Ge1 Sb2 Te4 (R-3m), (10-11) surface, 11.3 Å thin film
functional: DFT (PBEsol)
WF: 4.80 eV

C2 Co1 N2 S2 (C2/m), point defect C_Co^×, calculated in a cell of 28 atoms
functional: r2SCAN+rVV10
average outward movement of the atoms coordinating the defect site: 0.127 Å
maximum displacement of a host atom from its unrelaxed position: 0.617 Å

vacancy-ordered double perovskite Cs2SnCl6, point defect V_Cs^×, calculated in a cell of 36 atoms
functional: HSEsol
remark: doubtful
total spin moment per cell: 1 Bohr magnetons

Ge1 N4 Si2 (P2_1/m), point defect S_N (site 4 of 4), site fraction 1/16
functional: DFT (PBE)
remark: doubtful
energy of substitution: 4.49 eV

Mo1 N2 W1 (P6_3/mmc), point defect O_N, site fraction 1/16
functional: DFT (PBE)
remark: doubtful: it includes the strain energy of another functional's geometry
energy of substitution: 0.13 eV

Co3 Ge1 Mo3 Si2 Sn1 (Pm)
functional: PET-OMat-S (machine-learned potential)
formation energy per atom: -0.11 eV per atom

Al1 Ga2 In1 Sb4 (Cm)
functional: DFT (r2SCAN)
directionally averaged hole effective mass (harmonic mean): 0.083 m_e

NiCuAl (P3m1), (11-20) surface, 4.0 Å film
functional: DFT (PBEsol)
average DOS within approximately ±0.2 eV of the Fermi level: 0.983 states/eV per atom

In1 N2 Sc1 (R-3m), point defect V_In^×, relative to the pure elements, supercell of 32 atoms
functional: DFT (PBE)
formation enthalpy: 4.30 eV

F3 Y1 (Pm-3m), point defect Hf_Y, site fraction 1/8
functional: vdW-DF2
remark: doubtful: the moment doesn't fit the electron count, so bands are partly filled on this k-mesh
total spin moment per cell: 0.753 Bohr magnetons
highest spin magnetic moment among all atomic sites: 0.413 Bohr magnetons

Bi2 Mg1 Sn1 (R3m), point defect Sb_Sn, site fraction 1/7
functional: DFT (r2SCAN)
average DOS within approximately ±0.4 eV of the Fermi level: 0.213 states/eV per atom

1T-SnSe2 (P-3m1), sheet, 4 layers
functional: r2SCAN+rVV10
EA: 5.37 eV
experiment: SnSe2 (P-3m1): electron affinity = 5.18 eV (n-type)